[LDA (VWN)] Ag5CuSn6 [P-3m1], -1.5% biaxial strain in the (0001) plane: electronic DOS in a window of about ±0.4 eV centered on the Fermi energy = 0.335 states/eV per atom
[DFT-PBE] La2Ag3Pd3Al4 [Amm2], -2.4% biaxial strain in the (100) plane: electronic DOS in a window of about ±0.4 eV centered on the Fermi energy = 0.503 states/eV per atom, strain energy = 11.20 meV atom⁻¹, average in-plane stress (σxx + σyy)/2 (tensile > 0) = -4.021 GPa
[DFT-PBE] Hf2ZrSnS8 [R3m]: electronic DOS in a window of about ±0.4 eV centered on the Fermi energy = 0.319 states/eV per atom
[rev-vdW-DF2] orthorhombic Ge₂I₃SbTe₂ [Cmcm]: electronic DOS in a window of about ±0.4 eV centered on the Fermi energy = 0.152 states/eV per atom
[DFT-PBE] monoclinic BiHf₂Pb₂Sr₂ [Cc], shear strain of +1.5% between the [001] and [010] directions: electronic DOS in a window of about ±0.4 eV centered on the Fermi energy = 0.731 states/eV per atom, strain energy = 0.258 meV atom⁻¹, shear stress τ = 0.182 GPa
[DFT-PBE] PtCu2 [Pnnm], on the lattice of PtGe2: electronic DOS in a window of about ±0.4 eV centered on the Fermi energy = 0.655 states/eV per atom
[WC] rhombohedral C₄NbTi₇ [R3m], ε_biax = -2.4% in the (10-10) plane: electronic DOS in a window of about ±0.4 eV centered on the Fermi energy = 0.570 states/eV per atom
[DFT-r2SCAN] Nb2TiWS8 [Cm]: electronic DOS in a window of about ±0.4 eV centered on the Fermi energy = 0.339 states/eV per atom
[LDA (VWN)] Ta4RuS8 [P-3m1], +3% biaxial strain in the (0001) plane, other dimensions held: electronic DOS in a window of about ±0.4 eV centered on the Fermi energy = 0.487 states/eV per atom
[DFT-PBEsol] rhombohedral Fe₃Li₄NiO₈ [R-3m], ε_biax = -2.4% in the (0001) plane: electronic DOS in a window of about ±0.4 eV centered on the Fermi energy = 0.614 states/eV per atom, spin polarisation near the Fermi level = -59.01 %, average in-plane stress (σxx + σyy)/2 (tensile > 0) = -8.810 GPa
[PBE+D3(BJ)] orthorhombic Mo₃NbSe₈ [Pmm2], +1.5% strain applied along the [001] axis: electronic DOS in a window of about ±0.4 eV centered on the Fermi energy = 0.274 states/eV per atom, strain energy = 2.125 meV atom⁻¹, longitudinal stress in uniaxial tension (+) or compression (−) = 2.405 GPa
[DFT-PBE] mawbyite (As₂Fe₂H₂O₁₀Pb), ε_biax = -3% in the (100) plane (remark: doubtful): electronic DOS in a window of about ±0.4 eV centered on the Fermi energy = 0.272 states/eV per atom, strain energy = 11.10 meV atom⁻¹
[DFT-PBE] rhombohedral O₆PbRe₂ [R-3m]: electronic DOS in a window of about ±0.4 eV centered on the Fermi energy = 0.411 states/eV per atom
[DFT-PBEsol] orthorhombic CdGe₄O₁₀Zn [Amm2], with the lattice vectors of CdZnSn₄O₁₀: electronic DOS in a window of about ±0.4 eV centered on the Fermi energy = 0.255 states/eV per atom
[DFT-PBE] TaWMo2Se8 [Cm] (remark: doubtful): electronic DOS in a window of about ±0.4 eV centered on the Fermi energy = 0.268 states/eV per atom
[DFT-PBEsol] HfTi7N4 [Imm2], +2.25% shear strain between [010] and [001]: electronic DOS in a window of about ±0.4 eV centered on the Fermi energy = 0.501 states/eV per atom, strain energy = 0.913 meV atom⁻¹, shear stress τ = 1.110 GPa
[vdW-DF-C09] CoZrN2Cl [F222]: electronic DOS in a window of about ±0.4 eV centered on the Fermi energy = 0.640 states/eV per atom, maximum site-projected spin moment = 1.677 Bohr magnetons
[DFT-PBEsol] monoclinic Ge₇Ni₇PdSi [Pm]: electronic DOS in a window of about ±0.4 eV centered on the Fermi energy = 0.348 states/eV per atom
[r²SCAN+rVV10] Ge2Si5C5 [P3m1], at 1 GPa: electronic DOS in a window of about ±0.4 eV centered on the Fermi energy = 0.198 states/eV per atom
[DFT-r2SCAN] Hg2Sb2Te5 [P-3m1], P-3m1 order with 29% unlike pairs: electronic DOS in a window of about ±0.4 eV centered on the Fermi energy = 0.270 states/eV per atom
[DFT-PBE] hexagonal NbS₈W₃ [P-6m2], ε_biax = +3% in the (0001) plane (remark: doubtful): electronic DOS in a window of about ±0.4 eV centered on the Fermi energy = 0.191 states/eV per atom
[revPBE] cubic STaTe [F-43m] (remark: doubtful): electronic DOS in a window of about ±0.4 eV centered on the Fermi energy = 0.657 states/eV per atom
[DFT-r2SCAN] rhombohedral SiTiV [R3m]: electronic DOS in a window of about ±0.4 eV centered on the Fermi energy = 0.838 states/eV per atom
[LAK] orthorhombic Al₁₃CdCo₂ [Amm2]: electronic DOS in a window of about ±0.4 eV centered on the Fermi energy = 0.465 states/eV per atom
[DFT-r2SCAN] WAl4 [Cm], -0.5% uniaxial strain along [001]: electronic DOS in a window of about ±0.4 eV centered on the Fermi energy = 0.258 states/eV per atom
[DFT-r2SCAN] cubic Fe₂O₄Ti [Fd-3m]: electronic DOS in a window of about ±0.4 eV centered on the Fermi energy = 0.434 states/eV per atom, spin polarisation near the Fermi level = -100 %, maximum site-projected spin moment = 3.645 Bohr magnetons [lab value: Fe2O4Ti (phase not stated): ordered moment 4.2 μB (for Fe, 4.2 K)]
[DFT-PBE] rhombohedral Co₂Ni₃Si₁₀ [R-3m], ε_biax = -1.6% in the (0001) plane: electronic DOS in a window of about ±0.4 eV centered on the Fermi energy = 0.207 states/eV per atom
[r²SCAN+rVV10] HfOs2 [P63/mmc]: electronic DOS in a window of about ±0.4 eV centered on the Fermi energy = 0.826 states/eV per atom
[PBE+D3(BJ)] orthorhombic MoReS₈Ta₂ [Pmm2]: electronic DOS in a window of about ±0.4 eV centered on the Fermi energy = 0.499 states/eV per atom
[revTPSS] monoclinic Ge₇Hf₃Si₄ [Cm]: electronic DOS in a window of about ±0.4 eV centered on the Fermi energy = 0.412 states/eV per atom
[DFT-PBEsol] monoclinic ordered WGe₀.₅Si₁.₅ [Pm], uniaxial [001] strain of +3%, laterally clamped: electronic DOS in a window of about ±0.4 eV centered on the Fermi energy = 0.174 states/eV per atom, strain energy = 16.80 meV atom⁻¹, longitudinal stress in uniaxial tension (+) or compression (−) = 12.52 GPa
[DFT-PBEsol] monoclinic LuPSb [C2]: electronic DOS in a window of about ±0.4 eV centered on the Fermi energy = 0.243 states/eV per atom